{"compound": "monoclinic Ag5Br4F2", "space_group": "No. 12", "method": "r2SCAN+rVV10", "N_4d(E_F) of Ag in states/(eV·Ag atom)": 0.42, "N_4p(E_F) of Br in states/(eV·Br atom)": 0.60, "N_2p(E_F) of F in states/(eV·F atom)": 0.23}
{"compound": "monoclinic YPtZn3", "space_group": "No. 11", "method": "r2SCAN meta-GGA", "N_4d(E_F) of Y in states/(eV·Y atom)": 0.67, "N_5d(E_F) of Pt in states/(eV·Pt atom)": 0.16, "N_3d(E_F) of Zn in states/(eV·Zn atom)": 0.008}
{"compound": "Y6PtAs2S3", "space_group": "C2/m", "method": "r2SCAN meta-GGA", "N_4d(E_F) of Y in states/(eV·Y atom)": 0.77, "N_5d(E_F) of Pt in states/(eV·Pt atom)": 0.12, "N_4s(E_F) of As in states/(eV·As atom)": 0.004, "N_4p(E_F) of As in states/(eV·As atom)": 0.092, "N_3p(E_F) of S in states/(eV·S atom)": 0.069}
{"compound": "tetragonal ScRhBi2", "space_group": "No. 129", "method": "r2SCAN meta-GGA", "N_3d(E_F) of Sc in states/(eV·Sc atom)": 0.54, "N_4d(E_F) of Rh in states/(eV·Rh atom)": 0.72, "N_6s(E_F) of Bi in states/(eV·Bi atom)": 0.027, "N_6p(E_F) of Bi in states/(eV·Bi atom)": 0.32}
{"compound": "orthorhombic Nb2Cr3Si3", "space_group": "No. 38", "method": "r2SCAN meta-GGA", "N_4d(E_F) of Nb in states/(eV·Nb atom)": 0.89, "N_3d(E_F) of Cr in states/(eV·Cr atom)": 0.97, "N_3p(E_F) of Si in states/(eV·Si atom)": 0.13}
{"compound": "tetragonal EuRu2P2", "space_group": "No. 139", "method": "r2SCAN meta-GGA", "N_5d(E_F) of Eu in states/(eV·Eu atom)": 0.24, "N_4f(E_F) of Eu in states/(eV·Eu atom)": 0.53, "N_4d(E_F) of Ru in states/(eV·Ru atom)": 0.37, "N_3p(E_F) of P in states/(eV·P atom)": 0.21}
{"compound": "hexagonal Sc5Au3", "space_group": "No. 193", "method": "r2SCAN meta-GGA", "N_3d(E_F) of Sc in states/(eV·Sc atom)": 1.52, "N_5d(E_F) of Au in states/(eV·Au atom)": 0.061}
{"compound": "hexagonal ScRhGe", "space_group": "No. 189", "method": "r2SCAN meta-GGA", "N_3d(E_F) of Sc in states/(eV·Sc atom)": 0.34, "N_4d(E_F) of Rh in states/(eV·Rh atom)": 0.38, "N_4s(E_F) of Ge in states/(eV·Ge atom)": 0.019, "N_4p(E_F) of Ge in states/(eV·Ge atom)": 0.21}